Simulation summary

Crystal & System & Theory & Remark & Stable charge with the Fermi level at the VBM of monoclinic HfO2 [e] & Stable charge with the Fermi level at the CBM of monoclinic HfO2 [e] \\
\hline
O vacancy near the interface of monoclinic HfO$_{2}$(001) on amorphous SiO$_{2}$ & at a depth of 6.2 Å in amorphous SiO$_{2}$ from interface 1, 2-fold coordinated by Si & TASK & one site in one model; shallow levels aren't counted; includes a wider rearrangement of the stack & 2 & 0.00 \\